Computed values

With r2SCAN with HSE06 band edges, we obtain for Y incorporated on the Zn sublattice (Y_Zn) in ordered Mg₀.₅Zn₀.₅O (Pmc2₁, #26) (chemically ordered alloy) (remark: a further charge may be stable; this method missed its lab check) a most positive thermodynamically stable charge state of 1 e and a lowest stable charge state of 0.00 e.
With DD-RSH-CAM, we obtain for a Ce-for-Pb substitution in tetragonal perovskite PbTiO3 (remark: a further charge may be stable; not checked against measurements) a most positive thermodynamically stable charge state of 2 e and a lowest stable charge state of 0.00 e.
Calculations on Li incorporated on the Ge sublattice (Li_Ge) in zincblende Ge₀.₅Si₀.₅ with DD-RSH-CAM (remark: a further charge may be stable) yield a most positive thermodynamically stable charge state of 0.00 e.
With HSE06, we obtain for Ge incorporated on the Zr sublattice (Ge_Zr) in orthorhombic lead zirconate (remark: a charge may not be stable; the carriers may be the host's own; a further charge may be stable) a most positive thermodynamically stable charge state of 4 e.
Calculations on interstitial Fe in zinc-blende ZnS (F-43m) with HSE06 (remark: a lower state may be missing; this method missed its lab check) yield a most positive thermodynamically stable charge state of 2 e and a lowest stable charge state of 0.00 e.
With DD-RSH-CAM, we obtain for a H interstitial defect (Hᵢ) in ordered In₀.₂₅Al₀.₇₅P (P4̄3m, #215) (chemically ordered alloy) (remark: a lower state may be missing; this method missed its lab check) a most positive thermodynamically stable charge state of 1 e and a lowest stable charge state of -1 e.
With HSE06, we obtain for Sn incorporated on the Sb sublattice (Sn_Sb) in antimonselite (antimony selenide) (substitutional on Wyckoff letter c (multiplicity 4), selenium coordination number 5, mean neighbour distance 2.84 Å) (remark: not checked against measurements) a most positive thermodynamically stable charge state of 1 e and a lowest stable charge state of -1 e.
With DD-RSH-CAM, we obtain for substitutional Na (Na_Si) in silicon (remark: a charge may not be stable) a most positive thermodynamically stable charge state of 2 e.